Simulation summary

Rh$_3$Ir$_5$ [I-4m2]
functional: PBEsol+DMFT
max. long-lived d moment (PM state): 0.086 Bohr magnetons
largest instantaneous d-electron local moment: 1.288 Bohr magnetons
quasiparticle mass renormalisation: 1.062

Pt$_2$NiAgAl$_6$ [P3m1]
functional: PBEsol+DMFT
max. long-lived d moment (PM state): 0.007 Bohr magnetons
largest instantaneous d-electron local moment: 0.941 Bohr magnetons
quasiparticle mass renormalisation: 1.028

C15 ZrFe$_2$ [Fd-3m]
functional: PBEsol+DMFT
max. long-lived d moment (PM state): 1.001 Bohr magnetons
largest instantaneous d-electron local moment: 2.066 Bohr magnetons
quasiparticle mass renormalisation: 2.234

VFe2Pt2 [C2/m], +2% uniaxial strain along [010], other dimensions held
functional: PBEsol+DMFT
max. long-lived d moment (PM state): 1.851 Bohr magnetons
largest instantaneous d-electron local moment: 2.427 Bohr magnetons
quasiparticle mass renormalisation: 3.273

spinel MgTi$_2$O$_4$, ε = +2.4% along [111], all other strain components zero
functional: PBEsol+DMFT
max. long-lived d moment (PM state): 0.726 Bohr magnetons
largest instantaneous d-electron local moment: 1.456 Bohr magnetons
quasiparticle mass renormalisation: 1.877

NbCo$_3$ [I4/mmm], pressure: 1.5 GPa
functional: PBEsol+DMFT
max. long-lived d moment (PM state): 0.434 Bohr magnetons
largest instantaneous d-electron local moment: 1.726 Bohr magnetons
quasiparticle mass renormalisation: 1.642

CsScMnCl$_6$ [P312]
functional: PBEsol+DMFT
max. long-lived d moment (PM state): 4.874 Bohr magnetons
largest instantaneous d-electron local moment: 4.887 Bohr magnetons

WTiO$_4$ [I4$_1$md], +2.4% biaxial strain parallel to (001)
functional: PBEsol+DMFT
max. long-lived d moment (PM state): 0.094 Bohr magnetons
largest instantaneous d-electron local moment: 1.227 Bohr magnetons
quasiparticle mass renormalisation: 1.043

Cu$_3$NiTe$_4$ [P-43m], constrained to the Cu$_3$ZnTe$_4$ lattice
functional: PBEsol+DMFT
max. long-lived d moment (PM state): 0.155 Bohr magnetons
largest instantaneous d-electron local moment: 1.041 Bohr magnetons
quasiparticle mass renormalisation: 1.196

NiBr$_3$ [R-3c]
functional: PBEsol+DMFT
max. long-lived d moment (PM state): 0.294 Bohr magnetons
largest instantaneous d-electron local moment: 1.145 Bohr magnetons
quasiparticle mass renormalisation: 1.342

PtPdGe$_2$ [Pmn2$_1$]
functional: PBEsol+DMFT
max. long-lived d moment (PM state): 0.000 Bohr magnetons
largest instantaneous d-electron local moment: 0.777 Bohr magnetons
quasiparticle mass renormalisation: 1.008

Ru$_2$Ir$_9$Co [P4/mmm], -1.2% biaxial strain parallel to (001)
functional: PBEsol+DMFT
max. long-lived d moment (PM state): 0.321 Bohr magnetons
largest instantaneous d-electron local moment: 1.555 Bohr magnetons
quasiparticle mass renormalisation: 1.122

barium titanium selenide [I4/mcm], constrained to the BaZrSe$_3$ lattice
functional: PBEsol+DMFT
max. long-lived d moment (PM state): 0.000 Bohr magnetons
largest instantaneous d-electron local moment: 1.480 Bohr magnetons

Sc$_3$CoIn$_2$ [P4/mmm], pressure: 15 GPa
functional: PBEsol+DMFT
max. long-lived d moment (PM state): 0.282 Bohr magnetons
largest instantaneous d-electron local moment: 1.432 Bohr magnetons
quasiparticle mass renormalisation: 1.181

Mg2Co2Sn [P4/mbm]
functional: PBEsol+DMFT
max. long-lived d moment (PM state): 0.284 Bohr magnetons
largest instantaneous d-electron local moment: 1.357 Bohr magnetons
quasiparticle mass renormalisation: 1.522

Sr$_2$Cu$_3$O$_5$ [Cmmm], -1% biaxial strain parallel to (010)
functional: PBEsol+DMFT
max. long-lived d moment (PM state): 0.334 Bohr magnetons
largest instantaneous d-electron local moment: 0.904 Bohr magnetons
quasiparticle mass renormalisation: 3.020

CrAg$_7$ [I4/mmm]
functional: PBEsol+DMFT
remark: not the ground state
max. long-lived d moment (PM state): 4.586 Bohr magnetons
largest instantaneous d-electron local moment: 4.634 Bohr magnetons

Ti$_5$C$_2$N$_3$ [Immm], -1.5% biaxial strain parallel to (001)
functional: PBEsol+DMFT
max. long-lived d moment (PM state): 0.090 Bohr magnetons
largest instantaneous d-electron local moment: 1.476 Bohr magnetons
quasiparticle mass renormalisation: 1.136

ScV$_2$ [P6/mmm], +3% biaxial strain parallel to (0001)
functional: PBEsol+DMFT
max. long-lived d moment (PM state): 0.407 Bohr magnetons
largest instantaneous d-electron local moment: 2.030 Bohr magnetons
quasiparticle mass renormalisation: 1.386

La$_3$Ru$_2$Al$_3$ [C2/m]
functional: PBEsol+DMFT
max. long-lived d moment (PM state): 0.074 Bohr magnetons
largest instantaneous d-electron local moment: 1.464 Bohr magnetons
quasiparticle mass renormalisation: 1.059

W$_2$RuCo$_3$ [R-3m]
functional: PBEsol+DMFT
max. long-lived d moment (PM state): 0.418 Bohr magnetons
largest instantaneous d-electron local moment: 1.530 Bohr magnetons
quasiparticle mass renormalisation: 1.468

BaCuTeO6 [P312]
functional: PBEsol+DMFT
max. long-lived d moment (PM state): 0.244 Bohr magnetons
largest instantaneous d-electron local moment: 0.976 Bohr magnetons
quasiparticle mass renormalisation: 1.256

TaCo$_7$ [Fm-3m]
functional: PBEsol+DMFT
max. long-lived d moment (PM state): 0.807 Bohr magnetons
largest instantaneous d-electron local moment: 1.668 Bohr magnetons
quasiparticle mass renormalisation: 1.930

CrNi [P4/mmm], on the lattice of CrPt
functional: PBEsol+DMFT
max. long-lived d moment (PM state): 3.923 Bohr magnetons
largest instantaneous d-electron local moment: 4.088 Bohr magnetons